Calculated properties

We ran r²SCAN on Br6 Cs2 Ta1 (0001) in P-3m1 (6.3 Å film) and found that its mean nearest-neighbour (NN) spacing is 2.826 angstrom, its height difference between the highest and lowest nuclei in the film is 2.979 angstrom and its smallest interatomic separation is 2.571 angstrom.
We ran r²SCAN on Sb1 Sc2 Se1 (001) in Pnma (20.2 Å film) and found that its mean nearest-neighbour (NN) spacing is 2.681 angstrom, its height difference between the highest and lowest nuclei in the film is 19.24 angstrom and its smallest interatomic separation is 2.465 angstrom.
When As1 La2 Se1 (110) in P4/mmm (9.1 Å film) is calculated with r²SCAN, the mean nearest-neighbour (NN) spacing is 3.006 angstrom, the height difference between the highest and lowest nuclei in the film is 6.332 angstrom and the smallest interatomic separation is 2.933 angstrom.
We ran PBEsol on a (110)-oriented slab of Ti3 W2 Zn1 (about 9 Å thick, with Zr for the outermost Ti) and found that its mean nearest-neighbour (NN) spacing is 2.663 angstrom, its thickness excluding van der Waals radii is 7.231 angstrom and its first-neighbor distance from a substitutional site to the film's host atoms is 2.719 angstrom.
We ran PBEsol on a (101) film of BaCo2N2 (about 8 Å thick (on the ordered crystal's own axes), with Zn for the outermost Co) and found that its mean nearest-neighbour (NN) spacing is 1.933 angstrom, its thickness excluding van der Waals radii is 6.345 angstrom and its first-neighbor distance from a substitutional site to the film's host atoms is 1.851 angstrom.
When Ce1 Ni1 Zn1 (10-10) in P-62m (5.9 Å film) is calculated with PBEsol, the mean nearest-neighbour (NN) spacing is 2.599 angstrom, the height difference between the highest and lowest nuclei in the film is 4.734 angstrom and the smallest interatomic separation is 2.457 angstrom.
When the (100) surface of GaAl4P4As in Imm2 (7.8 Å film) is calculated with HSE06, the mean nearest-neighbour (NN) spacing is 2.340 angstrom, the height difference between the highest and lowest nuclei in the film is 6.519 angstrom and the smallest interatomic separation is 2.317 angstrom.
We ran PBEsol on Co2 Y1 Zr1 (110) in P4/mmm (9.0 Å film) and found that its mean nearest-neighbour (NN) spacing is 2.587 angstrom, its height difference between the highest and lowest nuclei in the film is 7.250 angstrom and its smallest interatomic separation is 2.473 angstrom.